Compound  System  Method  Remark  E_elec(products) − E_elec(reactants) [eV]  Free energy of reaction, ΔGr, at 200 °C and a partial pressure of 1 bar for each gas [eV]  Free energy of reaction, ΔGr, at 300 °C and a partial pressure of 1 bar for each gas [eV]  Free energy of reaction, ΔGr, at 400 °C and a partial pressure of 1 bar for each gas [eV]
the reaction TaI5(g) + 13/12 Si3H8(g) → TaSi2(s) + 5/4 SiI4(g) + 13/3 H2(g)  -  RPBE//rev-vdW-DF2  this method missed its lab check, putting depositions too far uphill  -1.32  -3.04  -3.36  -3.69
reaction Ru(acac)3(g) + 2 AlH3(N(CH3)3)(g) → Ru(s) + 2 AlH2(acac)(g) + Hacac(g) + 2 N(CH3)3(g) + 1/2 H2(g)  Hacac: acetylacetone (enol), acac: acetylacetonate  RPBE//rev-vdW-DF2  this method missed its lab check, putting depositions too far uphill  -3.90  -5.90  -6.29  -6.68
reaction Co(CH2CHCH2)(CO)3(g) + 4 SiH2I2(g) → CoSi2(s) + 2 SiI4(g) + CH3CHCH2(g) + 3 CO(g) + 7/2 H2(g)  -  RPBE//rev-vdW-DF2  this method missed its lab check, putting depositions too far uphill  0.58  -2.02  -2.51  -3.01
reaction Co(iPr-amd)2(g) + Al(C2H5)3(g) → CoAl(s) + 2 CH3CN(g) + 8 C2H4(g) + 2 HCN(g) + 9/2 H2(g)  iPr-amd: N,N'-diisopropylacetamidinate  rev-vdW-DF2  this method missed its lab check, putting depositions too far uphill  11.19  -0.89  -3.03  -5.15
the reaction Rh(acac)(CO)2(g) + 3/2 Al(CH3)3(g) → Rh(s) + 3/2 Al(acac)(CH3)2(g) + 1/8 Hacac(g) + 3/8 CO2(g)  Hacac: acetylacetone (enol), acac: acetylacetonate  optB88-vdW//rev-vdW-DF2  this method missed its lab check, putting depositions too far uphill  -4.27  -3.35  -3.19  -3.03
the reaction Mo(PhMe)2(g) + 14 O2(g) → Mo(s) + 14 CO2(g) + 8 H2(g)  -  RPBE//rev-vdW-DF2  this method missed its lab check, putting depositions too far uphill  -55.05  -59.83  -60.61  -61.43
the reaction 4 CoSi(s) + [CoCl2]2(g) → 3 Co2Si(s) + SiCl4(g)  -  rev-vdW-DF2  this method missed its lab check, putting depositions too far uphill  -3.64  -3.27  -3.19  -3.11
reaction Rh(acac)3(g) + Al(CH3CH(CH2)CH3)3(g) → RhAl(s) + 3 CH2CCH2(g) + 6 C2H4(g) + 6 CO(g) + 6 H2(g)  acac: acetylacetonate  rev-vdW-DF2  this method missed its lab check, putting depositions too far uphill  18.09  1.98  -0.87  -3.70